At the HSE level, a B-vacancy complex (Vac_{Si}–B_{Si}) in Si-I (charge 0, spin 1/2, about Cs symmetry, nucleus: Si with 4 Si at 2.34 to 2.38 Å, 5.94 Å from the atom with the most spin, mean of 2 alike) (remark: the isotropic part lacks core polarization) shows a ²⁹Si principal hyperfine coupling constant (smallest in magnitude) of -15.5 MHz, a ²⁹Si principal hyperfine coupling constant (intermediate in magnitude) of -15.9 MHz and a ²⁹Si A-tensor eigenvalue of greatest magnitude of -25.7 MHz.